DFT results

Q: What does PBEsol0 give for Rb2CdZn2O4 [C2/m]?
A: The computed largest E_g near the Fermi energy is 3.203 eV and the computed energy of the lowest unoccupied state relative to the highest occupied state is 3.203 eV.

Task: estimate the optB88-vdW result for a neutral Oᵢ center in W₂TiVO₈ [Imm2] (supercell size: 36 atoms, reference: pure elements) (remark: doubtful: it includes the strain energy of another functional's geometry).
Answer: defect formation energy 0.01 eV